First-principles data

Compound & Symmetry & System & Method & Density of states within about 0.4 eV of the Fermi level [states/eV per atom] \\
\hline
Al₈Cu₂MoW & P312 & indium replacing aluminum (In_{Al}) (next to 6 Al, 3 Cu and 3 W), substituted fraction x = 1/24 & vdW-DF3-opt1 & 0.575 \\